| crystal | theory | remark | thermodynamic energy threshold E_thr at 0 K [eV] |
|---|---|---|---|
| process AlCl2(NSi2H6)(g) + e⁻ → AlCl2(g) + NSi2H6⁺(g, rearranged) + 2e⁻ | B2GP-PLYP-D3(BJ)//ωB97X-D3(BJ) | not checked against measurements | 10.56 |
| gas-phase dissociative electron attachment e⁻ + Ti(NEt2) → Ti⁻ + NEt2 | PBE0-D3(BJ)//ωB97X-D3(BJ) | not checked against measurements; a ground state's spin is unsure | 2.70 |
| gas-phase ion-pair formation e⁻ + AsHMe2 → AsMe2⁺ + H⁻ + e⁻ | CCSD(T)//ωB97X-D3(BJ) | not checked against measurements | 10.20 |
| gas-phase dissociative ionization e⁻ + Si(NH2)(OMe) → Si(OMe)⁺ + NH2 + 2 e⁻ | r2SCAN-D4//ωB97X-D3(BJ) | not checked against measurements | 10.63 |